DFT-HSE06 predicts that an added N atom (bonded to 1 Ga at 1.90 Å, 1 Zn at 1.92 Å and 2 In at 2.07 to 2.36 Å; 1.6 Å into the amorphous InGaZnO4 from the interface) at an O vacancy with 2 N in place of 2 O beside it (charge 0; 2.6 Å into the amorphous InGaZnO4 from the interface) in a stack of amorphous InGaZnO4 with an amorphous SiO2 overlayer (model #2) (remark: one small model of the interface; includes a wider rearrangement of the stack; atoms move off their sites) has an IAO-derived net atomic charge q(N) in the ground state of -1.13 e.
DFT-HSE06 gives an N atom (bonded to 3 Si at 1.66 to 1.93 Å; 3.6 Å from the defect's centre; 4.0 Å into the amorphous Si3N4 from the other interface) at a Si dangling bond (backed by three N) with Sb in place of the Si (charge -2; 6.5 Å into the amorphous Si3N4 from the interface) in a stack of SiO2/Si3N4 interface (remark: one small model of the interface; the defect has rebonded away from its first site) an IAO-derived net atomic charge q(N) in the ground state of -1.16 e.
DFT-HSE06 predicts that an added N atom (bonded to 1 Ga at 1.83 Å and 3 Zn at 1.99 to 2.05 Å; 1.9 Å into the amorphous InGaZn4O7 from the interface) at an O vacancy with 2 N in place of 2 O beside it (charge +6; 1.3 Å into the amorphous InGaZn4O7 from the interface) in a stack of amorphous HfO2 film on amorphous InGaZn4O7 (remark: one small model of the interface; includes a wider rearrangement of the stack; an unsure alignment; atoms move off their sites; the defect has rebonded away from its first site) has an IAO-derived net atomic charge q(N) in the ground state of -1.45 e.
DFT-HSE06 gives an N atom (bonded to 1 Al at 1.83 Å and 3 Ga at 1.96 to 2.06 Å; 2.8 Å from the defect's centre; 1.2 Å into the Al0.25Ga0.75N from the interface at the metal face (0001) of Al0.25Ga0.75N) at a Ga dangling bond (backed by three N) with added F (charge 0; 0.2 Å into the Al0.25Ga0.75N from the interface at the metal face (0001) of Al0.25Ga0.75N) in a stack of SiO2/Al0.25Ga0.75N (polar faces) (remark: one small model of the interface) an IAO-derived net atomic charge q(N) in the ground state of -0.91 e.
DFT-HSE06 gives an N atom (bonded to 1 H at 1.01 Å and 3 Ga at 1.94 to 2.02 Å; bonded to the added H; 1.5 Å into the GaN from the interface at the Ga face (0001) of GaN) at interstitial H (charge +1; 1.3 Å into the GaN from the interface at the Ga face (0001) of GaN) in a stack of GaN(0001) with an overlayer of Al2O3 (remark: one small model of the interface; the glass has partly ordered) an IAO-derived net atomic charge q(N) in the ground state of -0.79 e.